Simulation summary

cubic IrSn2 (Fm-3m), r2SCAN-optimized geometry; r²SCAN; product ρλ of resistivity and mean free path (constant mean free path) 12.0 ×10⁻¹⁶ Ω m²
nitrogen vacancy (V_N) in the vicinity of the Al2O3/Al0.25Ga0.75N(0001) interface, 4.0 Å into Al0.25Ga0.75N from interface 1, Ga face (0001) of Al0.25Ga0.75N against Al2O3, site bonded to 2 Al + 2 Ga; HSE (remark: one site in one model; a metastable level; this method missed its lab check); transition level above valence band of Al0.25Ga0.75N (+3/+2) 0.62 eV; transition level below conduction band of Al0.25Ga0.75N (+3/+2) 3.10 eV; transition level above valence band of amorphous Al2O3 (+3/+2) 0.83 eV; transition level below conduction band of amorphous Al2O3 (+3/+2) 4.61 eV; transition level above valence band of Al0.25Ga0.75N (+2/+1) 0.60 eV; transition level below conduction band of Al0.25Ga0.75N (+2/+1) 3.12 eV
clean Si(100)-p(2×2) with buckled dimers, N atom (bonded to N and C, and to Si of the surface) of intact adsorbed benzotriazole, surface concentration Γ = 0.85 nm⁻²; r²SCAN+rVV10; bond length N-N 1.32 Å; bond length N-C 1.36 Å; bond length N-Si (to the surface) 1.90 Å; height above the adsorbate-free surface's top heavy atom 1.3 Å
4H-silicon carbide, Ir at the Si position, at the h site of Si, total magnetic moment 0 μ_B for q = +1 and 1 μ_B for q = 0; HSE (remark: such barriers missed their lab check, and real ones can be far lower); Marcus capture barrier (electron capture at charge +1) 0.95 eV; classical capture barrier from the configuration-coordinate curves (hole capture at charge 0) 2.04 eV; Marcus capture barrier (hole capture at charge 0) 1.79 eV
the reaction MoOBr2* → MoBr2* + O* on Si-terminated tetragonal MoSi2(112); harmonic transition-state theory on rev-vdW-DF2 (remark: this method missed its lab check on barriers); log10 of the forward rate constant in s⁻¹ (200 °C) 9.8; log10 of the forward rate constant in s⁻¹ (300 °C) 10.4; log10 of the forward rate constant in s⁻¹ (400 °C) 10.7; log10 of the backward rate constant in s⁻¹ (300 °C, per site at unit coverages) 5.0
second transition state in the aqueous cleavage of the Si-N bond of Si(NHSiH3)3-NH2 (a cluster model of silicon nitride) by F⁻, 3 further explicit waters, etchant at 1 mol/L, associative path; at this point: H transfer; B3LYP-D4/C-PCM; Si-N distance (bond to the leaving group) 1.878 Å; magnitude of the imaginary frequency 886 cm-1
a-Si3N4 (4.3 F nm⁻², 4.3 NH nm⁻²), etch step (*N)3SiF + H2O(g) → (*N)2SiF(OH) + *NH (H2O breaking the Si-N back bond), central Si with r(Si–F) = 1.58 Å and r(Si–N) = 1.73, 1.77, 1.80 Å before reaction, scissile bond 1.80 Å, A_cell = 1.16 nm²; rev-vdW-DF2//r²SCAN+rVV10 (remark: not checked against measurements; one patch of a glass that a learned potential made; one site of one small amorphous model; the surface is metastable, as it has a lower form); adsorption energy before reaction (negative if bound) -0.58 eV
interfacial Ti at coincident Ru(0001)/3C-SiC(111) (Si-terminated), solute at the most open of the Ru sites, 0.76 nm² of interface per solute, matching 4:3 surface unit cells, rotated 30°, SiC at 1.4% and 1.4% strain; r²SCAN (remark: not checked against measurements; an idealized interface, with no sites tried inside the SiC); segregation energy from a substitutional site in bulk Ru (negative if bound) -0.95 eV
C substituting for one Ru atom at a depth of 4.2 Å in Ru(0001), C displaced from the lattice site after relaxation; r²SCAN+rVV10 on rescaled rev-vdW-DF2 geometries (remark: the same calculation in rev-vdW-DF2 missed its lab check on pure metals); substitution energy (C taken from gaseous CH4 minus 2 H2, Ru returned to solid Ru) 4.77 eV
gaseous SiF3(NCO), name: trifluoro(isocyanato)silane; ωB97M-V without VV10//ωB97X-D3(BJ); dipole moment 0.24 D
amorphous indium zinc oxide (1:3 In:Zn) with one O replaced by F, site: O, original first shell: 3 Zn at 1.95/1.98/2.01 Å + 1 In at 2.22 Å; HSE06 (relaxed in HSE06) (remark: a learned potential made the glass; not checked against measurements; one site in one model); reaction energy of filling the O vacancy (negative if favourable) (from ½F2, charge 0 when empty and +1 when filled, Fermi level at the conduction band minimum) -4.41 eV
gaseous Ga(hfac)⁻, doublet, anion of: (hexafluoroacetylacetonato)gallium; ωB97X-D3(BJ); zero-point energy 1.753 eV